{"compound": "CsPaSe3", "space_group": "P63/mmc", "method": "HSEsol", "theoretical band gap [eV]": 1.46}
{"compound": "orthorhombic BaFe2O4", "space_group": "Cmc2_1", "method": "HSE06 hybrid DFT", "theoretical band gap [eV]": 4.69}
{"compound": "LaOsO4", "space_group": "P21/c", "method": "r2SCAN meta-GGA", "theoretical band gap [eV]": 1.15}
{"compound": "tetragonal Sc3FeRu4", "space_group": "P4/mmm", "method": "r2SCAN meta-GGA", "theoretical band gap [eV]": 0.00}